Calculated properties

Hg4ZnSe2Te3 [R3m], +1.5% shear strain between [0001] and [1-100] | DFT-HSE06 | calculated band gap 0.00 eV
Mo2 Se2 Te4 V1 [P3m1, #156] | rev-vdW-DF2 | largest spin moment on one atom 0.857 μB
γ-Nb4N3 [I4/mmm], +6.75% shear strain between [001] and [100] | DFT-r2SCAN | mean distance to the nearest neighbour 2.173 Å | shortest distance from Nb to its first shell of neighbours 2.153 Å | longest distance from Nb to its first shell of neighbours 2.227 Å
Cu1 H1 Se1 [Ama2, #40] | optB88-vdW | energy of formation 0.04 eV per atom
N4 Nb2 V1 Zr1 [P2/m, #10], spins alternating (001) planes | DFT-r2SCAN | calculated band gap 0.00 eV
SiP2 [Pa-3], on the lattice of GeP2 | DFT-r2SCAN | Poisson's ratio (Hill average) 0.120 | longitudinal speed of sound in a polycrystal 7.234 km/s | transverse speed of sound in a polycrystal 4.754 km/s | elastic Debye temperature 595.8 K
La1 Na1 O6 Zr2 [R3, #146], -2.25% uniaxial strain along [1-100], other dimensions held | DFT-r2SCAN | mean electron mass 1.30 electron masses
Hf1 Ni2 Si4 Zr1 [P4mm, #99] | DFT-PBEsol | volume 14.7 Å³ per atom
Ca1 I4 K2 [C2/m, #12], on the lattice of CaTl2I4 | DFT-r2SCAN | hole mass (harmonic mean over directions) 1.416 m_e | shear modulus (Hill average) 7.32 GPa | Young's modulus (Hill average) 18.38 GPa | Poisson's ratio (Hill average) 0.255 | longitudinal speed of sound in a polycrystal 2.521 km/s
hexagonal W₂N₃, at 3 GPa | DFT (LDA) | density of states within about 0.2 eV of the Fermi level 0.419 states/eV per atom
LaLu2Ni4Zn2 [C2/m] | DFT-r2SCAN | energy of formation -0.44 eV per atom
L12 Fe₃Ga, +1.5% uniaxial strain along [111], other dimensions held | WC | calculated band gap 0.00 eV
Al1 Co2 Mo2 [Immm, #71] | DFT (LDA) | density of states within about 0.2 eV of the Fermi level 0.996 states/eV per atom
Zr4CuZnGa2 [R-3m] | DFT-r2SCAN | density 7.184 g/cm³ | mean distance to the nearest neighbour 2.854 Å | lattice constant a 4.694 Å | lattice constant c 23.02 Å | mean distance from the Zr site to its first shell of neighbours 2.995 Å
Cl1 In1 Se1 [Pmmn, #59], on the lattice of ScSeCl | HSE06+D3 | calculated band gap 1.56 eV
O2 Zn1 [Fm-3m, #225] | DFT-r2SCAN | density 5.532 g/cm³ | mean distance to the nearest neighbour 2.117 Å | lattice constant a 4.890 Å | shortest distance from Zn to another atom 2.117 Å [observed: O2 Zn1 (Pa-3): density = 5.5 g/cm³]